First-principles data

Bi4Te3S3 in #160, conduction-band electrons
functional: HSE06 with spin–orbit coupling
600 K Seebeck coefficient when doped to 1e+18 carriers per cubic centimeter: -5 uV/K
600 K Seebeck coefficient when doped to 1e+19 carriers per cubic centimeter: -51 uV/K

CdC7H2O6·3H2O in #1, holes
functional: HSE06 with spin–orbit coupling
600 K Seebeck coefficient when doped to 1e+18 carriers per cubic centimeter: 764 uV/K
600 K Seebeck coefficient when doped to 1e+19 carriers per cubic centimeter: 566 uV/K
600 K Seebeck coefficient when doped to 1e+20 carriers per cubic centimeter: 368 uV/K
600 K Seebeck coefficient when doped to 1e+21 carriers per cubic centimeter: 176 uV/K

AlCaH5 in #14, conduction-band electrons
functional: HSE06 with spin–orbit coupling
600 K Seebeck coefficient when doped to 1e+21 carriers per cubic centimeter: -36 uV/K

Ba3AlSb3 in Cmce, electrons
functional: r2SCAN with spin–orbit coupling
remark: The undoped crystal's own electrons and holes change the coefficient by 10 μV/K or more up to 10¹⁸ per cm³ at 600 K and up to 10¹⁹ at 900 K, and the second set's often at heavier doping and lower temperature too. Those values hang on the gap, and on giving electrons and holes the same relaxation time. r2SCAN usually makes a gap too narrow. HSE06 gives these bands a gap of 0.80 eV
600 K Seebeck coefficient when doped to 1e+21 carriers per cubic centimeter: -61 uV/K

TeO3 in #12, holes
functional: HSE06 with spin–orbit coupling
600 K Seebeck coefficient when doped to 1e+18 carriers per cubic centimeter: 842 uV/K
600 K Seebeck coefficient when doped to 1e+19 carriers per cubic centimeter: 644 uV/K
600 K Seebeck coefficient when doped to 1e+20 carriers per cubic centimeter: 446 uV/K
600 K Seebeck coefficient when doped to 1e+21 carriers per cubic centimeter: 252 uV/K

Cu2O in #11, conduction-band electrons
functional: HSE06 with spin–orbit coupling
600 K Seebeck coefficient when doped to 1e+20 carriers per cubic centimeter: -53 uV/K

Ba5Nb2O11 in #15, conduction-band electrons
functional: HSE06 with spin–orbit coupling
600 K Seebeck coefficient when doped to 1e+18 carriers per cubic centimeter: -661 uV/K
600 K Seebeck coefficient when doped to 1e+19 carriers per cubic centimeter: -462 uV/K
600 K Seebeck coefficient when doped to 1e+20 carriers per cubic centimeter: -266 uV/K
600 K Seebeck coefficient when doped to 1e+21 carriers per cubic centimeter: -95 uV/K

Ta3O6N in #8, conduction-band electrons
functional: r2SCAN with spin–orbit coupling
600 K Seebeck coefficient when doped to 1e+21 carriers per cubic centimeter: -34 uV/K

Ga5InAs4 in #160, holes
functional: HSE06 with spin–orbit coupling
600 K Seebeck coefficient when doped to 1e+18 carriers per cubic centimeter: 0 uV/K
600 K Seebeck coefficient when doped to 1e+19 carriers per cubic centimeter: 0 uV/K

Sr2CaTe3 in P-3m1, holes
functional: HSE06 with spin–orbit coupling
600 K Seebeck coefficient when doped to 1e+18 carriers per cubic centimeter: 545 uV/K
600 K Seebeck coefficient when doped to 1e+19 carriers per cubic centimeter: 348 uV/K
600 K Seebeck coefficient when doped to 1e+20 carriers per cubic centimeter: 165 uV/K
600 K Seebeck coefficient when doped to 1e+21 carriers per cubic centimeter: 45 uV/K

PtS-type PtO, holes
functional: HSE06 with spin–orbit coupling
600 K Seebeck coefficient when doped to 1e+18 carriers per cubic centimeter: 525 uV/K
600 K Seebeck coefficient when doped to 1e+19 carriers per cubic centimeter: 332 uV/K
600 K Seebeck coefficient when doped to 1e+20 carriers per cubic centimeter: 177 uV/K
600 K Seebeck coefficient when doped to 1e+21 carriers per cubic centimeter: 111 uV/K

Bi3SeS3 in P21/m, electrons
functional: HSE06 with spin–orbit coupling
600 K Seebeck coefficient when doped to 1e+19 carriers per cubic centimeter: -5 uV/K
600 K Seebeck coefficient when doped to 1e+21 carriers per cubic centimeter: 0 uV/K

MoW3Te6Se2 in #156, holes
functional: HSE06 with spin–orbit coupling
600 K Seebeck coefficient when doped to 1e+18 carriers per cubic centimeter: 9 uV/K

Sn2Sb2Te4S in P-3m1, holes
functional: HSE06 with spin–orbit coupling
600 K Seebeck coefficient when doped to 1e+21 carriers per cubic centimeter: 71 uV/K

GaCuTe2 in #156, conduction-band electrons
functional: HSE06 with spin–orbit coupling
600 K Seebeck coefficient when doped to 1e+18 carriers per cubic centimeter: -32 uV/K
600 K Seebeck coefficient when doped to 1e+19 carriers per cubic centimeter: -41 uV/K
600 K Seebeck coefficient when doped to 1e+20 carriers per cubic centimeter: -97 uV/K
600 K Seebeck coefficient when doped to 1e+21 carriers per cubic centimeter: -81 uV/K

ZnS in #156, holes
functional: r2SCAN with spin–orbit coupling
600 K Seebeck coefficient when doped to 1e+18 carriers per cubic centimeter: 674 uV/K
600 K Seebeck coefficient when doped to 1e+19 carriers per cubic centimeter: 476 uV/K
600 K Seebeck coefficient when doped to 1e+20 carriers per cubic centimeter: 283 uV/K
600 K Seebeck coefficient when doped to 1e+21 carriers per cubic centimeter: 115 uV/K